{"formula": "gas-phase dissociative electron attachment e⁻ + PMe2 → PMe + CH3⁻", "xc": "r2SCAN-D4//ωB97X-D3(BJ)", "remark": "not checked against measurements", "thermochemical threshold energy at 0 K [eV]": 2.85}
{"formula": "wurtzite AlN with Ca on 33.3% of the cation sites and Ta on 16.7% of the cation sites", "case": "stress-free, one quasi-random Al24Ca16Ta8N48 cell", "xc": "r2SCAN+rVV10", "mean Bader charge of Al [e]": 2.48, "mean Bader charge of Ta [e]": 2.45, "mean Bader charge of Ca [e]": 1.43, "mean Bader charge of N [e]": -2.13}
{"formula": "isolated neutral S–Ti atom pair", "case": "lowest electronic state found, classical scattering by the repulsive part of the potential, by centre-of-mass energy", "xc": "scalar-relativistic PBE0", "remark": "not checked against measurements", "momentum-transfer cross section (at 100 eV) [Å²]": 3.19, "momentum-transfer cross section (at 300 eV) [Å²]": 1.90, "momentum-transfer cross section (at 1000 eV) [Å²]": 0.884, "momentum-transfer cross section (at 3000 eV) [Å²]": 0.391}
{"formula": "reaction SiFI* → SiI* + F* on Si-terminated ZrSi2(021) (axes c < a < b)", "xc": "harmonic transition-state theory on optB88-vdW//rev-vdW-DF2", "remark": "the same calculation in rev-vdW-DF2 missed its lab check on barriers", "log10 of the forward rate constant in s⁻¹ (200 °C)": 6.6, "log10 of the forward rate constant in s⁻¹ (300 °C)": 7.6, "log10 of the forward rate constant in s⁻¹ (400 °C)": 8.4, "log10 of the backward rate constant in s⁻¹ (300 °C, per site at unit coverages)": 4.9}
{"formula": "NH₂/NH-terminated β-Si₃N₄(0001) (6.0 NH₂ nm⁻², 6.0 NH nm⁻²)", "case": "reaction N-AlMe2* + NH3 → N-AlMe(NH2)* + CH4 (co-reactant's ligand exchange; following N-H* + AlMe3 → N-AlMe2* + CH4; the grafted Al is bonded to one N and two NH2 of the surface), 1.50 nm² cell", "xc": "transition-state theory on r2SCAN+rVV10", "remark": "this method missed its lab check on barriers", "log10 of the rate of crossing the barrier in s⁻¹ (from the gas at 1 Torr, per free site, 100 °C)": -15.2, "log10 of the rate of crossing the barrier in s⁻¹ (from the gas at 1 Torr, per free site, 200 °C)": -11.5, "log10 of the rate of crossing the barrier in s⁻¹ (from the gas at 1 Torr, per free site, 300 °C)": -9.1, "log10 of the rate of crossing the barrier in s⁻¹ (from the gas at 1 Torr, per free site, 400 °C)": -7.4, "log10 of the rate constant of crossing the barrier in s⁻¹ (from the adsorbed state, 100 °C)": -9.7, "log10 of the rate constant of crossing the barrier in s⁻¹ (from the adsorbed state, 200 °C)": -5.1}
{"formula": "amorphous HfO₂ surface with an F coverage of 6.7 nm⁻²", "case": "reaction Hf* + F* + Zn(C2H5)2(g) → Hf(C2H5)* + ZnF(C2H5)(g) at a top Hf atom (originally bonded to 5 F and 1 O), 1.19 nm² cell", "xc": "rev-vdW-DF2//r2SCAN+rVV10", "remark": "not checked against measurements; one patch of a glass that a learned potential made; the surface is metastable, as it has a lower form", "reaction energy of the ligand's uptake [eV]": 1.02}
{"formula": "third transition state for Si–N bond cleavage by aqueous OH⁻ in the silicon nitride cluster model Si(NH₂)F₂-NH₂", "case": "3 further explicit waters, etchant at 1 mol/L, associative path; at this point: Si-N breaks and H transfer", "xc": "ωB97M-V/SMD//B3LYP-D4", "Si-N Wiberg bond order (bond to the leaving group)": 0.17, "intrinsic atomic orbital charge on the central Si [e]": 1.89, "intrinsic atomic orbital charge on the leaving N [e]": -0.82}
{"formula": "the reaction CH3C(C)C(CH)CH3* → CH3C(C)CCH3* + CH* on Ru/Si-terminated CsCl-type RuSi(110)", "xc": "harmonic transition-state theory on RPBE//rev-vdW-DF2", "log10 of the forward rate constant in s⁻¹ (200 °C)": 1.0, "log10 of the forward rate constant in s⁻¹ (300 °C)": 3.2, "log10 of the forward rate constant in s⁻¹ (400 °C)": 4.8, "log10 of the backward rate constant in s⁻¹ (300 °C, per site at unit coverages)": 5.5}